Simulation summary

crystal	space group	theory	result
CaAgCu4	I-4m2	HSE06	C33 110.8 GPa; C44 28.20 GPa; Hill-averaged Poisson ratio 0.354; longitudinal wave velocity of the polycrystalline aggregate 4.026 km/s; transverse sound velocity vt of the polycrystalline aggregate 1.913 km/s; θD from elastic constants 255.6 K
Ti4CSb2	I4/mmm	PBEsol	C33 283.2 GPa; C44 22.55 GPa; Hill-averaged Poisson ratio 0.347; longitudinal wave velocity of the polycrystalline aggregate 5.337 km/s; transverse sound velocity vt of the polycrystalline aggregate 2.581 km/s; θD from elastic constants 337.1 K
BaNiGa3	I4mm	PBEsol	C33 103.0 GPa; C44 40.62 GPa; Hill-averaged Poisson ratio 0.299; longitudinal wave velocity of the polycrystalline aggregate 4.017 km/s; transverse sound velocity vt of the polycrystalline aggregate 2.149 km/s; θD from elastic constants 262.9 K
Nb2WCN2	P-6m2	PBEsol	C33 740.4 GPa; C44 214.3 GPa; Hill-averaged Poisson ratio 0.243; longitudinal wave velocity of the polycrystalline aggregate 7.616 km/s; transverse sound velocity vt of the polycrystalline aggregate 4.435 km/s; θD from elastic constants 666.4 K
Ga7P2As3Sb2	R3m	PBEsol	C33 135.6 GPa; C44 35.03 GPa; Hill-averaged Poisson ratio 0.256; hardness (Vickers, empirical estimate) 5.750 GPa
Ba2SrGaO	P4/mmm	r2SCAN	C33 71.03 GPa; C44 23.81 GPa; Hill-averaged Poisson ratio 0.257; longitudinal wave velocity of the polycrystalline aggregate 3.678 km/s; transverse sound velocity vt of the polycrystalline aggregate 2.105 km/s; θD from elastic constants 223.2 K
Ti2W2AlC3	P6_3mc	HSE06	C33 406.9 GPa; C44 187.3 GPa; Hill-averaged Poisson ratio 0.205
Ru3Pt5	P4/mmm	PBEsol	C33 438.6 GPa; C44 153.7 GPa; Hill-averaged Poisson ratio 0.303; longitudinal wave velocity of the polycrystalline aggregate 5.167 km/s; transverse sound velocity vt of the polycrystalline aggregate 2.747 km/s; θD from elastic constants 375.9 K
ordered Mg0.5Cd0.5Se	I-42d	HSE06	C33 63.10 GPa; C44 24.30 GPa; Hill-averaged Poisson ratio 0.346; longitudinal wave velocity of the polycrystalline aggregate 4.031 km/s; transverse sound velocity vt of the polycrystalline aggregate 1.954 km/s; θD from elastic constants 216.3 K
Li2ThBr6	P-31m	rVV10	C33 25.75 GPa; C44 5.52 GPa; Hill-averaged Poisson ratio 0.292
Co2Ni3Si10	I4/mmm	PBEsol	C33 246.1 GPa; C44 110.2 GPa; Hill-averaged Poisson ratio 0.304
Zr2Nb2CN	P4mm	HSE06	C33 316.5 GPa; C44 77.97 GPa; Hill-averaged Poisson ratio 0.291